Computed values

SnHfO₃ in R3̄, no. 148, (0001)-plane biaxial strain: -4.5%, cell clamped out of plane / optB88-vdW / directionally averaged hole effective mass (harmonic mean): 0.512 m₀ / E(ε) − E(0): 51.91 meV/atom / direction-averaged in-plane stress σ_ip (positive for tension): -11.36 GPa
wurtzite zinc(II) selenide in P6₃mc, no. 186 / GGA-PBEsol / directionally averaged hole effective mass (harmonic mean): 0.258 m₀ [expt.: ZnSe (zincblende, F-43m): hole mass = 0.6 m_e (300 K)]
3R-molybdenum diselenide, (0001)-plane biaxial strain: +1.5%, cell clamped out of plane / LDA (VWN) / directionally averaged hole effective mass (harmonic mean): 0.806 m₀ [expt.: MoSe2 (phase not stated): hole mass = 0.75 m_e (monolayer, spin-resolved, heavier of two spin-split valence bands)]
In₃GaSe₃S in P3m1, no. 156 / PBE+D3(BJ) / directionally averaged hole effective mass (harmonic mean): 0.146 m₀
K₄Cl₃Br in R3̄m, no. 166 / RPBE+D3 / directionally averaged hole effective mass (harmonic mean): 2.295 m₀
HfZr₃O₈ in P4̄m2, no. 115, +2.4% uniaxial deformation along [110], cell otherwise fixed / GGA-PBE (remark: doubtful) / directionally averaged hole effective mass (harmonic mean): 1.519 m₀
anatase-type stannic oxide, (001)-plane biaxial strain: +2.4%, cell clamped out of plane / r²SCAN / directionally averaged hole effective mass (harmonic mean): 2.978 m₀ / E(ε) − E(0): 17.85 meV/atom / direction-averaged in-plane stress σ_ip (positive for tension): 8.135 GPa
La2PbSnO6 in R-3 / PBE+U / directionally averaged hole effective mass (harmonic mean): 1.886 m₀ / Hill-averaged shear modulus G_H: 40.13 GPa / polycrystalline Young's modulus (Hill): 104.0 GPa / elastic stiffness coefficient c11: 181.3 GPa / elastic stiffness coefficient c12: 90.21 GPa
PbMgSe₂ in R3̄m, no. 166, pressurized to 1 GPa / GGA-PBEsol / directionally averaged hole effective mass (harmonic mean): 0.242 m₀
Al2SeS, sheet, +2% biaxial strain in its plane / GGA-PBEsol / directionally averaged hole effective mass (harmonic mean): 2.496 m₀
Hf₃ZrO₈ in Amm2, no. 38, -0.8% axial strain in the [100] direction / GGA-PBE (remark: doubtful) / directionally averaged hole effective mass (harmonic mean): 1.191 m₀
Ti₂PtNiGe₂ in P4̄m2, no. 115 / r2SCAN+rVV10 / directionally averaged hole effective mass (harmonic mean): 0.699 m₀
scandium aluminate in I4/mcm, no. 140 / SCAN (remark: doubtful) / directionally averaged hole effective mass (harmonic mean): 1.109 m₀
wurtzite-stannite MgCu₂SiSe₄, -4.5% uniaxial deformation along [100], cell otherwise fixed / LDA / directionally averaged hole effective mass (harmonic mean): 0.366 m₀
MgSc₂O₄ in I4/mmm, no. 139 / GGA-PBE / directionally averaged hole effective mass (harmonic mean): 1.062 m₀
KMgYN2 in P-4m2, at 4 GPa / TPSS (remark: doubtful) / directionally averaged hole effective mass (harmonic mean): 2.683 m₀
Be₂ZnCdO₄ in Pm, no. 6, -1% axial strain in the [100] direction / GGA-PBE (remark: doubtful) / directionally averaged hole effective mass (harmonic mean): 1.010 m₀
HfZrSi₂O₈ in Amm2, no. 38, pressurized to 6 GPa / GLLB-SC / directionally averaged hole effective mass (harmonic mean): 1.872 m₀
Ba₂ScTaO₆ in Amm2, no. 38 / GGA-PBE (remark: doubtful) / directionally averaged hole effective mass (harmonic mean): 1.742 m₀
BiGaO₃ in R3c, no. 161 / GGA-PBEsol / directionally averaged hole effective mass (harmonic mean): 1.504 m₀
Cs₂ZnS₂O₆ in R3̄m, no. 166 / GGA-PBEsol (remark: doubtful) / directionally averaged hole effective mass (harmonic mean): 5.061 m₀
ZnGeN2 in R-3m / LDA / directionally averaged hole effective mass (harmonic mean): 0.618 m₀ / Hill-averaged shear modulus G_H: 106.3 GPa / polycrystalline Young's modulus (Hill): 275.5 GPa / elastic stiffness coefficient c11: 466.8 GPa / elastic stiffness coefficient c12: 129.8 GPa
MgCdSnGeO₆ in R3, no. 146, (0001) plane strained biaxially by -3% / GLLB-SC / directionally averaged hole effective mass (harmonic mean): 1.748 m₀
HInO₂ in Pmn2₁, no. 31, (001)-plane biaxial strain: -3.6%, cell clamped out of plane / GGA-PBEsol (remark: doubtful) / directionally averaged hole effective mass (harmonic mean): 1.447 m₀